Relaxed structures from a DFT study of Sn substituting for Al at the Σ5 (310)[001] symmetric tilt grain boundary in CsCl-type IrAl

They can include metastable forms and reference structures, such as a clean host or a free molecule. Learned potentials proposed many of the starting structures, and made any amorphous part.

A periodic cell (Al77Ir78Sn), relaxed in r2SCAN with the first 24 atoms held:
156
Lattice="8.9808 0 0 0 9.4666 0 0 0 25.6128" pbc="T T T"
Al 1.497 4.186 0
Al 4.49 4.186 0
Al 7.484 4.186 0
Ir 0 9.082 0
Ir 2.994 9.082 0
Ir 5.987 9.082 0
Al 1.497 1.358 1.299
Al 4.49 1.358 1.299
Al 7.484 1.358 1.299
Ir 0 6.044 1.29
Ir 2.994 6.044 1.29
Ir 5.987 6.044 1.29
Al 1.497 7.976 1.957
Al 4.49 7.976 1.957
Al 7.484 7.976 1.957
Al 1.497 7.976 23.656
Al 4.49 7.976 23.656
Al 7.484 7.976 23.656
Al 1.497 1.358 24.313
Al 4.49 1.358 24.313
Al 7.484 1.358 24.313
Ir 0 6.044 24.323
Ir 2.994 6.044 24.323
Ir 5.987 6.044 24.323
Ir 0.002 3.261 2.089
Ir 2.995 3.261 2.089
Ir 5.989 3.261 2.088
Ir 0.001 0.394 3.076
Ir 2.994 0.394 3.076
Ir 5.988 0.393 3.076
Al 1.497 5.178 3.08
Al 4.49 5.178 3.08
Al 7.485 5.178 3.08
Al 1.498 2.361 3.99
Al 4.491 2.361 3.989
Al 7.485 2.361 3.989
Ir 0.001 7.09 4.042
Ir 2.994 7.09 4.042
Ir 5.988 7.09 4.043
Ir 0.001 4.244 4.987
Ir 2.994 4.244 4.987
Ir 5.988 4.242 4.985
Al 1.497 8.957 4.975
Al 4.491 8.957 4.974
Al 7.485 8.957 4.973
Ir 0.001 1.409 5.891
Ir 2.994 1.409 5.891
Ir 5.988 1.409 5.89
Al 1.497 6.158 5.907
Al 4.491 6.157 5.906
Al 7.485 6.157 5.906
Al 1.498 3.306 6.879
Al 4.491 3.306 6.878
Al 7.485 3.306 6.878
Ir 0 8.056 6.886
Ir 2.996 8.056 6.886
Ir 5.988 8.056 6.885
Al 1.498 0.509 7.806
Al 4.493 0.508 7.805
Al 7.483 0.508 7.805
Ir 2.996 5.222 7.8
Ir 5.988 5.222 7.8
Ir 8.98 5.222 7.8
Ir 2.997 2.373 8.741
Ir 5.988 2.372 8.742
Ir 8.98 2.372 8.741
Al 1.497 7.111 8.784
Al 4.5 7.109 8.789
Al 7.476 7.109 8.789
Al 1.498 4.272 9.696
Al 4.499 4.287 9.706
Al 7.477 4.287 9.706
Ir 2.998 9.074 9.699
Ir 5.988 9.068 9.705
Ir 8.979 9.074 9.699
Ir 3.004 6.218 10.667
Ir 5.987 6.209 10.715
Ir 8.97 6.218 10.668
Al 1.498 1.482 10.84
Al 4.495 1.471 10.837
Al 7.483 1.471 10.837
Ir 3.015 3.398 11.488
Ir 5.988 3.402 11.499
Ir 8.962 3.397 11.488
Al 1.498 8.149 11.486
Al 4.492 8.116 11.502
Al 7.485 8.116 11.502
Ir 0.002 0.378 12.804
Ir 2.999 0.378 12.804
Ir 5.991 0.39 12.804
Al 4.552 5.234 12.807
Al 7.426 5.234 12.807
Sn 1.498 5.335 12.808
Ir 3.014 3.404 14.127
Ir 5.988 3.408 14.116
Ir 8.962 3.404 14.127
Al 4.492 8.12 14.113
Al 7.485 8.12 14.113
Al 1.498 8.153 14.129
Al 1.498 1.485 14.769
Al 4.494 1.474 14.772
Al 7.483 1.474 14.772
Ir 3.004 6.224 14.948
Ir 5.988 6.214 14.9
Ir 8.971 6.224 14.948
Al 1.497 4.277 15.919
Al 4.499 4.291 15.909
Al 7.477 4.291 15.909
Ir 2.998 9.079 15.915
Ir 5.988 9.073 15.909
Ir 8.979 9.079 15.915
Al 1.497 7.115 16.831
Al 4.5 7.112 16.825
Al 7.476 7.112 16.825
Ir 2.997 2.376 16.873
Ir 5.988 2.376 16.872
Ir 8.98 2.376 16.873
Al 1.498 0.512 17.808
Al 4.493 0.511 17.809
Al 7.483 0.511 17.809
Ir -0.001 5.226 17.814
Ir 2.996 5.226 17.814
Ir 5.988 5.225 17.814
Al 1.497 3.309 18.734
Al 4.491 3.309 18.735
Al 7.485 3.309 18.735
Ir 0 8.058 18.728
Ir 2.995 8.059 18.728
Ir 5.988 8.058 18.729
Ir 0.001 1.411 19.722
Ir 2.994 1.411 19.722
Ir 5.988 1.41 19.723
Al 1.497 6.159 19.706
Al 4.49 6.158 19.708
Al 7.485 6.159 19.708
Ir 0 4.244 20.626
Ir 2.993 4.244 20.626
Ir 5.987 4.243 20.628
Al 1.497 8.958 20.638
Al 4.49 8.958 20.639
Al 7.485 8.958 20.639
Al 1.497 2.362 21.623
Al 4.49 2.362 21.624
Al 7.485 2.362 21.624
Ir 0 7.09 21.571
Ir 2.994 7.09 21.571
Ir 5.987 7.09 21.57
Ir 0 0.393 22.536
Ir 2.993 0.393 22.536
Ir 5.987 0.393 22.537
Al 1.497 5.178 22.533
Al 4.49 5.178 22.532
Al 7.484 5.178 22.533
Ir 0 3.261 23.524
Ir 2.994 3.261 23.524
Ir 5.987 3.26 23.525

A periodic cell (Al77Ir78Sn), relaxed in r2SCAN with the first 24 atoms held:
156
Lattice="8.9808 0 0 0 9.4666 0 0 0 25.6128" pbc="T T T"
Al 1.497 4.186 0
Al 4.49 4.186 0
Al 7.484 4.186 0
Ir 0 9.082 0
Ir 2.994 9.082 0
Ir 5.987 9.082 0
Al 1.497 1.358 1.299
Al 4.49 1.358 1.299
Al 7.484 1.358 1.299
Ir 0 6.044 1.29
Ir 2.994 6.044 1.29
Ir 5.987 6.044 1.29
Al 1.497 7.976 1.957
Al 4.49 7.976 1.957
Al 7.484 7.976 1.957
Al 1.497 7.976 23.656
Al 4.49 7.976 23.656
Al 7.484 7.976 23.656
Al 1.497 1.358 24.313
Al 4.49 1.358 24.313
Al 7.484 1.358 24.313
Ir 0 6.044 24.323
Ir 2.994 6.044 24.323
Ir 5.987 6.044 24.323
Ir 0.001 3.265 2.086
Ir 2.995 3.265 2.086
Ir 5.988 3.265 2.086
Ir 0 0.402 3.077
Ir 2.994 0.402 3.077
Ir 5.987 0.401 3.076
Al 1.497 5.184 3.082
Al 4.49 5.184 3.082
Al 7.485 5.184 3.082
Al 1.497 2.372 3.99
Al 4.491 2.372 3.99
Al 7.484 2.372 3.99
Ir 0 7.101 4.036
Ir 2.993 7.101 4.036
Ir 5.987 7.101 4.038
Ir 0.001 4.257 4.986
Ir 2.994 4.257 4.986
Ir 5.987 4.258 4.984
Al 1.497 8.97 4.975
Al 4.491 8.971 4.976
Al 7.484 8.971 4.976
Ir 0 1.428 5.892
Ir 2.994 1.428 5.892
Ir 5.987 1.427 5.893
Al 1.497 6.176 5.904
Al 4.489 6.178 5.902
Al 7.486 6.178 5.901
Al 1.497 3.33 6.885
Al 4.492 3.328 6.881
Al 7.483 3.329 6.881
Ir -0.001 8.071 6.875
Ir 2.995 8.071 6.875
Ir 5.988 8.075 6.883
Al 1.497 0.533 7.795
Al 4.494 0.533 7.807
Al 7.481 0.533 7.807
Ir 2.996 5.252 7.798
Ir 5.987 5.253 7.793
Ir 8.979 5.252 7.798
Ir 3.006 2.418 8.742
Ir 8.969 2.418 8.741
Ir 5.987 2.407 8.752
Al 1.497 7.134 8.798
Al 4.495 7.137 8.801
Al 7.479 7.137 8.801
Al 4.513 4.344 9.694
Al 7.462 4.344 9.694
Al 1.497 4.359 9.71
Ir 3.003 9.088 9.682
Ir 5.987 9.107 9.71
Ir 8.972 9.088 9.682
Ir 3.002 6.263 10.709
Ir 5.986 6.264 10.724
Ir 8.97 6.263 10.709
Al 4.53 1.508 10.889
Al 7.446 1.509 10.888
Sn 1.498 1.486 11.003
Ir 3.042 3.522 11.498
Ir 5.988 3.468 11.509
Ir 8.934 3.521 11.498
Al 1.497 8.103 11.529
Al 4.486 8.17 11.518
Al 7.489 8.17 11.518
Al 1.499 5.263 12.826
Al 4.497 5.278 12.828
Al 7.482 5.278 12.828
Ir 5.99 0.392 12.903
Ir 3.02 0.343 12.989
Ir 8.96 0.342 12.989
Ir 0 3.384 14.117
Ir 2.997 3.384 14.117
Ir 5.989 3.401 14.112
Al 1.499 8.059 14.144
Al 4.504 8.063 14.134
Al 7.474 8.063 14.134
Al 1.499 1.474 14.839
Al 4.503 1.476 14.824
Al 7.475 1.476 14.824
Ir 0 6.168 14.92
Ir 2.996 6.168 14.92
Ir 5.988 6.173 14.923
Al 1.498 4.26 15.903
Al 4.489 4.258 15.905
Al 7.488 4.258 15.905
Ir 2.999 9.035 15.932
Ir 5.989 9.039 15.926
Ir 8.979 9.035 15.932
Al 1.498 7.078 16.824
Al 4.49 7.077 16.825
Al 7.486 7.077 16.825
Ir 0.002 2.353 16.886
Ir 2.995 2.353 16.886
Ir 5.989 2.354 16.883
Al 1.498 0.484 17.814
Al 4.492 0.486 17.816
Al 7.485 0.486 17.816
Ir 0.002 5.2 17.817
Ir 2.995 5.2 17.817
Ir 5.989 5.199 17.816
Al 1.498 3.292 18.744
Al 4.491 3.292 18.745
Al 7.485 3.292 18.745
Ir 0.001 8.037 18.729
Ir 2.995 8.037 18.729
Ir 5.988 8.037 18.728
Ir 0.001 1.394 19.727
Ir 2.994 1.394 19.727
Ir 5.988 1.394 19.727
Al 1.498 6.142 19.709
Al 4.491 6.142 19.708
Al 7.485 6.142 19.708
Ir 0 4.231 20.632
Ir 2.994 4.231 20.632
Ir 5.987 4.231 20.632
Al 1.497 8.942 20.64
Al 4.491 8.942 20.64
Al 7.485 8.942 20.64
Al 1.497 2.352 21.627
Al 4.491 2.352 21.627
Al 7.485 2.352 21.627
Ir 0 7.08 21.57
Ir 2.994 7.08 21.57
Ir 5.987 7.08 21.57
Ir 0 0.386 22.538
Ir 2.994 0.386 22.538
Ir 5.987 0.385 22.538
Al 1.497 5.173 22.536
Al 4.491 5.173 22.536
Al 7.484 5.173 22.536
Ir 0.001 3.257 23.526
Ir 2.994 3.257 23.525
Ir 5.988 3.257 23.526

A periodic cell (Al77Ir78Sn), relaxed in r2SCAN with the first 24 atoms held:
156
Lattice="8.9808 0 0 0 9.4666 0 0 0 25.6128" pbc="T T T"
Al 1.497 4.186 0
Al 4.49 4.186 0
Al 7.484 4.186 0
Ir 0 9.082 0
Ir 2.994 9.082 0
Ir 5.987 9.082 0
Al 1.497 1.358 1.299
Al 4.49 1.358 1.299
Al 7.484 1.358 1.299
Ir 0 6.044 1.29
Ir 2.994 6.044 1.29
Ir 5.987 6.044 1.29
Al 1.497 7.976 1.957
Al 4.49 7.976 1.957
Al 7.484 7.976 1.957
Al 1.497 7.976 23.656
Al 4.49 7.976 23.656
Al 7.484 7.976 23.656
Al 1.497 1.358 24.313
Al 4.49 1.358 24.313
Al 7.484 1.358 24.313
Ir 0 6.044 24.323
Ir 2.994 6.044 24.323
Ir 5.987 6.044 24.323
Ir 0.001 3.26 2.086
Ir 2.995 3.26 2.087
Ir 5.988 3.259 2.085
Ir 0 0.39 3.07
Ir 2.994 0.39 3.07
Ir 5.987 0.389 3.07
Al 1.497 5.172 3.078
Al 4.49 5.172 3.078
Al 7.484 5.172 3.078
Al 1.497 2.356 3.985
Al 4.491 2.356 3.985
Al 7.484 2.356 3.985
Ir -0.001 7.078 4.026
Ir 2.994 7.078 4.026
Ir 5.987 7.079 4.033
Ir 0 4.232 4.986
Ir 2.993 4.232 4.986
Ir 5.987 4.232 4.984
Al 1.497 8.942 4.961
Al 4.49 8.943 4.963
Al 7.484 8.943 4.963
Ir -0.001 1.4 5.88
Ir 2.993 1.4 5.88
Ir 5.987 1.399 5.88
Al 1.496 6.14 5.899
Al 4.49 6.141 5.901
Al 7.484 6.141 5.901
Ir 2.996 8.026 6.842
Ir 8.978 8.026 6.842
Al 1.496 3.291 6.883
Al 4.492 3.291 6.883
Al 7.481 3.291 6.883
Ir 5.987 8.034 6.862
Al 1.496 0.489 7.775
Al 4.49 0.495 7.778
Al 7.484 0.495 7.778
Ir 2.994 5.2 7.804
Ir 5.987 5.204 7.804
Ir 8.98 5.2 7.804
Ir -0.001 2.358 8.744
Ir 2.994 2.358 8.744
Ir 5.987 2.358 8.747
Al 1.496 7.078 8.764
Al 4.495 7.085 8.782
Al 7.477 7.085 8.782
Ir 3.006 9.031 9.616
Ir 8.967 9.031 9.616
Al 1.496 4.274 9.732
Al 4.494 4.267 9.726
Al 7.48 4.267 9.727
Ir 5.987 9.058 9.656
Ir 3.019 6.188 10.701
Ir 5.984 6.202 10.717
Ir 8.949 6.187 10.702
Al 4.475 1.449 10.849
Al 7.502 1.448 10.849
Al 1.497 1.483 10.813
Ir 2.998 3.384 11.52
Ir 5.987 3.394 11.523
Ir 8.977 3.383 11.52
Al 4.526 8.177 11.49
Al 7.447 8.175 11.489
Sn 1.496 8.177 11.645
Al 1.499 5.211 12.835
Al 4.478 5.287 12.808
Al 7.501 5.286 12.808
Ir 5.992 0.449 12.883
Ir 3.011 0.629 13.022
Ir 8.975 0.631 13.024
Ir 3.006 3.445 14.126
Ir 8.974 3.445 14.126
Ir 5.99 3.462 14.108
Al 4.483 8.172 14.12
Al 7.499 8.172 14.12
Al 1.5 8.185 14.219
Al 4.521 1.537 14.855
Al 7.459 1.537 14.856
Al 1.5 1.551 14.895
Ir 3.002 6.246 14.906
Ir 5.99 6.245 14.908
Ir 8.978 6.246 14.907
Al 1.499 4.332 15.902
Al 4.494 4.334 15.906
Al 7.486 4.334 15.906
Ir 5.99 9.089 15.934
Ir 3.009 9.09 15.96
Ir 8.971 9.09 15.96
Al 1.499 7.123 16.831
Al 4.493 7.123 16.821
Al 7.486 7.123 16.821
Ir 3 2.413 16.899
Ir 5.99 2.413 16.892
Ir 8.979 2.413 16.899
Al 1.499 0.534 17.83
Al 4.497 0.534 17.829
Al 7.481 0.534 17.829
Ir 0.003 5.246 17.823
Ir 2.996 5.246 17.823
Ir 5.99 5.246 17.823
Ir 0 8.075 18.738
Ir 2.997 8.075 18.738
Ir 5.989 8.074 18.733
Al 1.499 3.335 18.752
Al 4.493 3.336 18.755
Al 7.485 3.336 18.755
Ir 0.001 1.429 19.736
Ir 2.996 1.429 19.736
Ir 5.989 1.429 19.735
Al 1.498 6.177 19.713
Al 4.491 6.176 19.713
Al 7.486 6.176 19.713
Ir 0.001 4.259 20.638
Ir 2.994 4.259 20.638
Ir 5.988 4.259 20.639
Al 1.498 8.968 20.643
Al 4.491 8.968 20.643
Al 7.485 8.968 20.643
Al 1.498 2.373 21.633
Al 4.491 2.373 21.633
Al 7.485 2.373 21.634
Ir 0 7.101 21.576
Ir 2.994 7.101 21.576
Ir 5.988 7.101 21.575
Ir 0 0.399 22.541
Ir 2.994 0.399 22.541
Ir 5.987 0.399 22.54
Al 1.497 5.186 22.537
Al 4.491 5.186 22.537
Al 7.485 5.186 22.537
Ir 0.001 3.264 23.531
Ir 2.994 3.264 23.531
Ir 5.988 3.264 23.531

A periodic cell (Al77Ir78Sn), relaxed in r2SCAN with the first 24 atoms held:
156
Lattice="8.9808 0 0 0 9.4666 0 0 0 25.6128" pbc="T T T"
Al 1.497 4.186 0
Al 4.49 4.186 0
Al 7.484 4.186 0
Ir 0 9.082 0
Ir 2.994 9.082 0
Ir 5.987 9.082 0
Al 1.497 1.358 1.299
Al 4.49 1.358 1.299
Al 7.484 1.358 1.299
Ir 0 6.044 1.29
Ir 2.994 6.044 1.29
Ir 5.987 6.044 1.29
Al 1.497 7.976 1.957
Al 4.49 7.976 1.957
Al 7.484 7.976 1.957
Al 1.497 7.976 23.656
Al 4.49 7.976 23.656
Al 7.484 7.976 23.656
Al 1.497 1.358 24.313
Al 4.49 1.358 24.313
Al 7.484 1.358 24.313
Ir 0 6.044 24.323
Ir 2.994 6.044 24.323
Ir 5.987 6.044 24.323
Ir 0.002 3.26 2.087
Ir 2.995 3.26 2.087
Ir 5.989 3.26 2.087
Ir 0.001 0.393 3.077
Ir 2.994 0.393 3.077
Ir 5.987 0.393 3.076
Al 1.497 5.176 3.078
Al 4.491 5.176 3.077
Al 7.484 5.176 3.076
Al 1.497 2.359 3.988
Al 4.491 2.359 3.988
Al 7.485 2.359 3.988
Ir 0 7.089 4.037
Ir 2.994 7.089 4.037
Ir 5.987 7.09 4.034
Ir 2.996 4.242 4.982
Ir 5.988 4.243 4.984
Ir 8.979 4.242 4.982
Al 1.497 8.955 4.976
Al 4.491 8.954 4.973
Al 7.484 8.954 4.973
Ir 2.995 1.407 5.893
Ir 5.987 1.408 5.891
Ir 8.979 1.407 5.893
Al 1.497 6.161 5.897
Al 4.499 6.162 5.894
Al 7.476 6.162 5.894
Al 1.497 3.292 6.856
Al 4.501 3.305 6.879
Al 7.475 3.305 6.879
Ir 5.988 8.048 6.88
Ir 2.996 8.052 6.883
Ir 8.98 8.052 6.883
Al 1.497 0.502 7.809
Al 4.498 0.496 7.801
Al 7.477 0.496 7.801
Ir 3.021 5.239 7.775
Ir 5.988 5.229 7.81
Ir 8.955 5.239 7.775
Ir 3.023 2.351 8.739
Ir 8.953 2.351 8.739
Ir 5.988 2.376 8.754
Al 4.493 7.115 8.815
Al 7.482 7.114 8.815
Al 1.497 7.152 8.81
Sn 1.497 4.323 9.743
Al 4.527 4.304 9.737
Al 7.448 4.304 9.737
Ir 2.998 9.08 9.709
Ir 5.988 9.075 9.695
Ir 8.978 9.08 9.709
Ir 5.986 6.234 10.739
Ir 3.026 6.272 10.787
Ir 8.946 6.271 10.788
Al 1.498 1.456 10.91
Al 4.509 1.469 10.864
Al 7.467 1.468 10.864
Ir 5.988 3.412 11.535
Al 1.498 8.177 11.532
Al 4.511 8.182 11.531
Al 7.465 8.182 11.531
Ir 3.047 3.387 11.561
Ir 8.928 3.387 11.561
Al 4.505 5.275 12.843
Al 7.473 5.275 12.843
Ir 0 0.426 12.898
Ir 3 0.426 12.898
Ir 5.991 0.421 12.901
Al 1.499 5.267 12.878
Ir 2.998 3.419 14.14
Ir 5.988 3.421 14.129
Ir 8.979 3.419 14.14
Al 1.499 8.119 14.132
Al 4.49 8.115 14.133
Al 7.488 8.115 14.133
Al 1.498 1.496 14.817
Al 4.495 1.495 14.82
Al 7.483 1.495 14.82
Ir 0.002 6.213 14.924
Ir 2.994 6.213 14.924
Ir 5.988 6.213 14.92
Al 1.498 4.296 15.922
Al 4.494 4.295 15.917
Al 7.483 4.295 15.917
Ir 0.002 9.07 15.925
Ir 2.996 9.07 15.926
Ir 5.989 9.068 15.927
Al 1.498 7.107 16.827
Al 4.492 7.106 16.827
Al 7.485 7.106 16.827
Ir 0.002 2.381 16.889
Ir 2.994 2.381 16.889
Ir 5.989 2.38 16.887
Al 1.498 0.511 17.817
Al 4.492 0.511 17.817
Al 7.485 0.511 17.817
Ir 0.001 5.226 17.823
Ir 2.996 5.226 17.823
Ir 5.989 5.226 17.822
Al 1.498 3.312 18.748
Al 4.491 3.311 18.747
Al 7.485 3.311 18.747
Ir 0.001 8.058 18.73
Ir 2.995 8.058 18.73
Ir 5.988 8.058 18.731
Ir 0.001 1.41 19.73
Ir 2.994 1.41 19.73
Ir 5.988 1.411 19.729
Al 1.498 6.16 19.712
Al 4.491 6.16 19.712
Al 7.485 6.16 19.712
Ir 0 4.245 20.634
Ir 2.994 4.245 20.634
Ir 5.987 4.245 20.634
Al 1.497 8.957 20.641
Al 4.491 8.957 20.641
Al 7.485 8.957 20.641
Al 1.497 2.362 21.628
Al 4.491 2.362 21.628
Al 7.485 2.362 21.628
Ir 0 7.091 21.573
Ir 2.994 7.091 21.573
Ir 5.987 7.091 21.573
Ir 0 0.392 22.539
Ir 2.994 0.393 22.539
Ir 5.987 0.392 22.539
Al 1.497 5.179 22.536
Al 4.491 5.178 22.536
Al 7.484 5.178 22.536
Ir 0.001 3.26 23.528
Ir 2.994 3.26 23.527
Ir 5.988 3.26 23.528

A slab (Al77Ir78Sn), relaxed in r2SCAN with the first 24 atoms held:
156
Lattice="8.9808 0 0 0 9.4666 0 0 0 38.58" pbc="T T F"
Al 1.499 7.913 16.852
Al 4.492 7.913 16.852
Al 7.486 7.913 16.852
Al 1.499 1.309 17.515
Al 4.492 1.309 17.515
Al 7.486 1.309 17.515
Ir 0.002 5.98 17.542
Ir 2.995 5.98 17.542
Ir 5.989 5.98 17.542
Al 1.499 4.112 18.808
Al 4.492 4.112 18.808
Al 7.486 4.112 18.808
Ir 0.002 9.014 18.815
Ir 2.995 9.014 18.815
Ir 5.989 9.014 18.815
Al 1.499 1.297 20.113
Al 4.492 1.297 20.113
Al 7.486 1.297 20.113
Ir 0.002 5.979 20.097
Ir 2.995 5.979 20.097
Ir 5.989 5.979 20.097
Al 1.499 7.908 20.777
Al 4.492 7.908 20.777
Al 7.486 7.908 20.777
Sn 1.501 5.178 6.111
Al 4.524 5.053 6.519
Al 7.459 5.054 6.519
Ir 0.013 3.229 7.35
Ir 2.991 3.228 7.35
Ir 5.993 3.225 7.354
Al 1.5 1.283 8.049
Al 4.484 1.287 8.033
Al 7.499 1.285 8.032
Ir 5.99 6.146 8.204
Ir 0.004 6.156 8.203
Ir 2.995 6.155 8.202
Al 1.5 4.273 9.089
Al 4.488 4.255 9.113
Al 7.494 4.255 9.114
Ir 0.003 8.988 9.122
Ir 2.995 8.989 9.123
Ir 5.989 9.001 9.114
Al 1.5 7.113 9.992
Al 4.495 7.116 9.984
Al 7.485 7.116 9.984
Ir 0.005 2.334 10.094
Ir 2.995 2.333 10.094
Ir 5.991 2.337 10.1
Al 1.5 0.412 10.936
Al 4.495 0.414 10.933
Al 7.486 0.413 10.933
Ir 0.004 5.187 11.025
Ir 2.996 5.187 11.025
Ir 5.99 5.183 11.027
Al 1.5 3.264 11.927
Al 4.491 3.262 11.929
Al 7.489 3.262 11.929
Ir 0.002 7.989 11.97
Ir 2.997 7.989 11.97
Ir 5.99 7.989 11.966
Ir 0.003 1.347 12.906
Ir 2.996 1.347 12.906
Ir 5.99 1.347 12.908
Al 1.5 6.107 12.906
Al 4.494 6.107 12.905
Al 7.485 6.107 12.905
Ir 0.003 4.191 13.831
Ir 2.996 4.191 13.831
Ir 5.99 4.19 13.833
Al 1.499 8.907 13.834
Al 4.494 8.906 13.833
Al 7.485 8.906 13.833
Al 1.499 2.3 14.8
Al 4.492 2.3 14.801
Al 7.487 2.3 14.801
Ir 0.002 7.035 14.796
Ir 2.996 7.035 14.796
Ir 5.989 7.035 14.796
Ir 0.002 0.339 15.743
Ir 2.996 0.339 15.743
Ir 5.989 0.339 15.744
Al 1.499 5.124 15.733
Al 4.493 5.124 15.734
Al 7.486 5.123 15.734
Ir 0.003 3.208 16.715
Ir 2.996 3.208 16.715
Ir 5.99 3.207 16.715
Ir 0.002 3.203 20.903
Ir 2.995 3.203 20.903
Ir 5.989 3.203 20.903
Ir 0.002 0.331 21.889
Ir 2.995 0.331 21.89
Ir 5.989 0.332 21.89
Al 1.498 5.121 21.896
Al 4.492 5.121 21.896
Al 7.486 5.121 21.896
Al 1.499 2.296 22.81
Al 4.492 2.296 22.81
Al 7.486 2.296 22.81
Ir 0.002 7.03 22.853
Ir 2.995 7.03 22.853
Ir 5.989 7.03 22.853
Ir 0.002 4.183 23.789
Ir 2.995 4.183 23.789
Ir 5.989 4.183 23.789
Al 1.499 8.89 23.807
Al 4.492 8.89 23.807
Al 7.486 8.89 23.807
Ir 0.002 1.346 24.708
Ir 2.996 1.346 24.708
Ir 5.989 1.347 24.708
Al 1.499 6.098 24.734
Al 4.492 6.098 24.734
Al 7.486 6.098 24.734
Al 1.499 3.261 25.683
Al 4.493 3.261 25.683
Al 7.486 3.261 25.683
Ir 0.002 7.982 25.702
Ir 2.996 7.982 25.702
Ir 5.989 7.982 25.702
Ir 0.002 5.151 26.605
Ir 2.996 5.151 26.605
Ir 5.989 5.151 26.605
Al 1.499 0.422 26.65
Al 4.493 0.422 26.65
Al 7.486 0.422 26.65
Ir 0.003 2.34 27.536
Ir 2.996 2.34 27.536
Ir 5.99 2.34 27.536
Al 1.499 7.039 27.66
Al 4.493 7.039 27.66
Al 7.486 7.039 27.66
Ir 0.003 8.966 28.494
Ir 2.996 8.966 28.494
Ir 5.99 8.966 28.494
Al 1.499 4.286 28.591
Al 4.493 4.286 28.591
Al 7.486 4.286 28.591
Al 1.5 1.416 29.47
Al 4.493 1.416 29.47
Al 7.487 1.416 29.47
Ir 0.002 6.162 29.474
Ir 2.995 6.163 29.474
Ir 5.989 6.163 29.474
Ir 0.003 3.306 30.367
Ir 2.996 3.306 30.367
Ir 5.99 3.305 30.367
Al 1.5 7.922 30.558
Al 4.493 7.922 30.558
Al 7.487 7.922 30.558
Ir 0.004 0.408 31.242
Ir 2.997 0.408 31.242
Ir 5.991 0.408 31.242
Al 1.5 2.236 32.082
Al 4.493 2.236 32.082
Al 7.487 2.236 32.082
